Calculated properties

[MACE-MPA-0 (machine-learned potential)] PdRu₃Zr₂Si₃ [Amm2]: formation energy per atom = -0.8 eV/atom
[r2SCAN] zinc metagermanate ilmenite: V/N = 10 Å³ per atom
[rVV10] Pt₃WS₈ [P3̄m1]: formation energy per atom = -0.5 eV/atom
[HSE06] ordered RhCd₀.₅Hg₁.₅ [Cmmm]: lowest ω_opt(Γ) (< 0 if imaginary) = 61.50 cm^-1
[MACE-MPA-0 (machine-learned potential)] TlSe-type InGaTe2 [I4/mcm], at 4 GPa: V/N = 28 Å³ per atom
[HSE06] Pb₆SiO₈ [F4̄3m]: calculated VBM–CBM gap = 3.1 eV
[MACE-MPA-0 (machine-learned potential)] AlGaNP [R3m] (remark: without LO-TO splitting): highest-frequency Γ mode without LO–TO splitting = 592 cm^-1
[PBEsol] TlIrTiMg [F4̄3m]: directionally averaged hole effective mass (harmonic mean) = 0.626 mₑ, G_H = 18.93 GPa, E_Hill = 54.41 GPa, elastic stiffness coefficient c11 = 147.0 GPa, elastic stiffness coefficient c12 = 141.5 GPa
[r2SCAN] Zn₄SSeTe₂ [Cm], +3% uniaxial strain along [010], other dimensions held: strain energy E_s = 6.626 meV/atom, uniaxial stress σ (positive in tension) = 2.772 GPa
[PET-OMAD-S (machine-learned potential)] CuPN2 [I-42d]: V/N = 9 Å³ per atom
[PBEsol] Sc₃SeP₂ [Immm]: a-axis lattice constant = 3.735 Å, cell parameter along the b axis = 5.298 Å, c = 11.27 Å, mass per unit volume = 4.107 g/cm3, ⟨d_NN⟩ = 2.602 Å
[MACE-MPA-0 (machine-learned potential)] ordered Mg₀.₅Zn₀.₅Hf [P4mm]: K_0 = 78 GPa
[HSE06] Hg₃CdMgSe₅ [R3m]: calculated minimum direct band gap = 0.557 eV
[PBEsol] PdNbTi₂ [Fm3̄m]: V/N = 16 Å³ per atom
[HSE06] In₇PAs₆ [R3m], -2% uniaxial strain along [11-20]: calculated VBM–CBM gap = 0.4 eV
[rVV10] Sn3Ge3Se2Te4 [Cm], at 4.5 GPa: lowest ω_opt(Γ) (< 0 if imaginary) = 45.19 cm^-1